DFT results

Q: What does MACE-MPA-0 (machine-learned potential) give for ZnSnP2 (space group P-4m2) (+1% biaxial strain in the (001) plane)?
A: The energy relative to the unstrained cell is 1.459 meV/atom and the mean in-plane stress, positive in tension is 0.993 GPa.

Q: What does r2SCAN give for ordered In0.25Ga0.5Al0.25As (space group Pmm2) ((001)-plane biaxial strain: -1.6%)?
A: The energy relative to the unstrained cell is 4.372 meV/atom and the mean in-plane stress, positive in tension is -1.851 GPa.

Q: What does rSCAN give for magnesium boron nitride (space group P4/mmm) (-1.2% uniaxial deformation along [110])?
A: The energy relative to the unstrained cell is 0.796 meV/atom and the uniaxial stress, positive in tension is -1.916 GPa.

Q: What does Stillinger-Weber (force field) give for 15R-zinc sulphide (+4.5% (0001) biaxial strain, out-of-plane dimension fixed)?
A: The energy relative to the unstrained cell is 39.54 meV/atom and the mean in-plane stress, positive in tension is 7.127 GPa.

Task: estimate the mBEEF result for ordered PbS0.4Se0.6 (space group I4/mmm) (+3% (001) biaxial strain, out-of-plane dimension fixed).
Answer: energy relative to the unstrained cell 18.30 meV/atom and mean in-plane stress, positive in tension 3.292 GPa

Task: estimate the MS-PBEl result for MgZrN2 (space group I41/amd) ((001)-plane biaxial strain: -2%).
Answer: energy relative to the unstrained cell 13.41 meV/atom and mean in-plane stress, positive in tension -9.269 GPa

Task: estimate the BEEF-vdW result for ordered Mg0.25Zn0.75S0.5Se0.5 (space group R3m) (+1% uniaxial deformation along [0001]).
Answer: energy relative to the unstrained cell 0.590 meV/atom and uniaxial stress, positive in tension 0.928 GPa

Task: estimate the r2SCAN result for Ba4As2HBr (space group R-3m) ((0001)-plane biaxial strain: +3%).
Answer: energy relative to the unstrained cell 7.538 meV/atom and mean in-plane stress, positive in tension 1.050 GPa

Task: estimate the r2SCAN0 result for In2AlBAs4 (space group Amm2) ((001)-plane biaxial strain: +0.75%).
Answer: energy relative to the unstrained cell 0.977 meV/atom and mean in-plane stress, positive in tension 0.907 GPa

Task: estimate the GFN1-xTB (tight binding) result for W2MoS6 (space group Cm) (+2.4% biaxial strain in the (001) plane) (remark: doubtful: it relaxed to a cell whose proportions differ from the given one's by over 8%).
Answer: energy relative to the unstrained cell 7.704 meV/atom and mean in-plane stress, positive in tension 2.796 GPa

Task: estimate the vdW-DF2 result for PbSnSSe (space group R3m) (+1.6% uniaxial deformation along [1-100]).
Answer: energy relative to the unstrained cell -0.975 meV/atom and uniaxial stress, positive in tension -0.461 GPa

Task: estimate the PBEsol result for silver aluminium sulfide (space group R-3m) (-2.4% uniaxial deformation along [1-100]).
Answer: energy relative to the unstrained cell 3.140 meV/atom and uniaxial stress, positive in tension -2.095 GPa

Q: What does PBEsol+D3 give for RbPbTlBr6 (space group P312) ((11-20)-plane biaxial strain: -0.75%) (remark: doubtful: it relaxed to a cell whose proportions differ from the given one's by over 8%)?
A: The energy relative to the unstrained cell is 0.024 meV/atom and the mean in-plane stress, positive in tension is -0.005 GPa.

Q: What does MACE-MPA-0 (machine-learned potential) give for NaAl2S3I (space group Cm) ((001)-plane biaxial strain: -1.5%)?
A: The energy relative to the unstrained cell is 2.460 meV/atom and the mean in-plane stress, positive in tension is -1.004 GPa.

Q: What does r2SCAN+D3(BJ) give for bismuth oxyselenide (space group I4/mmm) (-1% uniaxial deformation along [100])?
A: The energy relative to the unstrained cell is 0.762 meV/atom and the uniaxial stress, positive in tension is -1.326 GPa.

Task: estimate the PET-MAD-S 1.6 (machine-learned potential) result for Sc2AlN3 (space group I4/mmm) (+0.75% uniaxial strain along [001]).
Answer: energy relative to the unstrained cell 0.621 meV/atom and uniaxial stress, positive in tension 2.497 GPa